PET-MAD-S 1.6 (machine-learned potential) run on Pb3SSe2 (space group P-3m1) (remark: without LO-TO splitting) finished: ω_max(Γ) = 196 cm⁻¹
DFT-HSE06 run on B3Sb2As (space group P3m1) finished: computed minimum vertical band gap = 1.772 eV, directionally averaged hole effective mass (harmonic mean) = 0.216 m0
DFT-r2SCAN run on AgAs2K4Rb (space group R-3m) (remark: doubtful) finished: directionally averaged hole effective mass (harmonic mean) = 1.051 m0
TASK run on Ag2STe2 (space group C2/m), +3% uniaxial strain parallel to [010] finished: electronic density of states near the Fermi level (within about 0.2 eV) = 0.438 states/eV per atom